orthorhombic Cu2CdSiS2Se2 [Fmm2, no. 42] was studied in MACE-MPA-0 (machine-learned potential), where its lowest zone-center optical phonon frequency (negative if imaginary) equals 47.36 cm-1. Within PET-OMat-S (machine-learned potential), Y2TiMoCSi2 [Cm] is found to have a lowest zone-center optical phonon frequency (negative if imaginary) of 135.0 cm-1.